When NiIn2 (Fm-3m) (+2% biaxial strain in the (001) plane, other dimensions held) is calculated with vdW-DF3-opt1, the density of electronic states g(E) within roughly 0.2 eV on either side of the Fermi level is 0.453 states/eV per atom, the average band velocity magnitude at E_F is 9.495 10⁵ m/s, the energy relative to the unstrained structure is 9.483 meV per atom and the mean in-plane stress σ_∥ (positive = tensile) is 3.764 GPa. We ran AM05 on SrCaZnGa (F-43m) and found that its density of electronic states g(E) within roughly 0.2 eV on either side of the Fermi level is 0.651 states/eV per atom. When Ru2PdSi2 (P4/mbm, No. 127) is calculated with HSE06 hybrid DFT, the density of electronic states g(E) within roughly 0.2 eV on either side of the Fermi level is 0.390 states/eV per atom. We ran DFT (PBEsol) on RuGe2 (C2/m, No. 12) (under 15 GPa) and found that its density of electronic states g(E) within roughly 0.2 eV on either side of the Fermi level is 0.196 states/eV per atom.